Formula  Case  Theory  Remark  Result
InGaAs2  recoiling As atom, CuAu-ordered zinc blende structure, bonded to 2 Ga and 2 In, 144-atom cell at 0 K, kicked along [1 -0.03 0.14], 47° from pointing at a bonded neighbour, on a line that passes 1.8 Å from the Ga atom 4.5 Å ahead, one trajectory after a recoil of 11.9 eV  HSE06 on r2SCAN geometries  not checked against measurements  trajectory's peak potential energy above that of the defect-free crystal 9.74 eV
BN  recoiling N atom, hexagonal BN structure, bonded to 3 B, 192-atom cell at 0 K, at r2SCAN+rVV10's lattice, kicked along [1 -0.55 -0.45 -0.43], 45° from pointing at a bonded neighbour, on a line that passes 0.6 Å from the N atom 5.0 Å ahead, one trajectory after a recoil of 24.8 eV  r2SCAN molecular dynamics  -  ΔE$_{pot}$ at 26.42 fs (relative to the pristine crystal) 18.48 eV; ΔE$_{pot}$ at 39.91 fs (relative to the pristine crystal) 16.67 eV; ΔE$_{pot}$ at 59.09 fs (relative to the pristine crystal) 18.19 eV; ΔE$_{pot}$ at 87.46 fs (relative to the pristine crystal) 16.88 eV; ΔE$_{pot}$ at 130.4 fs (relative to the pristine crystal) 15.29 eV
WSe$_{2}$  struck W lattice atom, 2H, PKA with 6 Se neighbours, 150 atoms, T = 0 K, r2SCAN+rVV10 lattice, direction [-0.32 1 -0.68 -0.47], 16° from the closest bond vector, passing 0.7 Å from the Se atom 2.4 Å ahead, one run with E$_{PKA}$ = 29.7 eV  r2SCAN molecular dynamics  -  ΔE$_{pot}$ at 1062.24 fs (relative to the pristine crystal) 13.62 eV; ΔE$_{pot}$ at 1587.24 fs (relative to the pristine crystal) 12.10 eV
InGaZnO$_{4}$  struck O lattice atom, layered, Ga/Zn-ordered structure, axes b < a < c, bonded to 3 In and 1 Zn, 182-atom cell at 0 K, kicked about 3° off [010], 43° from pointing at a bonded neighbour, on a line that passes 0.2 Å from the O atom 3.3 Å ahead, one trajectory after a recoil of 14.3 eV  r2SCAN molecular dynamics  may be off, as a trajectory didn't conserve energy well; may depend on the k-points and the cell's size  ΔE$_{pot}$ at 313.12 fs (relative to the pristine crystal) 8.79 eV; ΔE$_{pot}$ at 470.62 fs (relative to the pristine crystal) 8.18 eV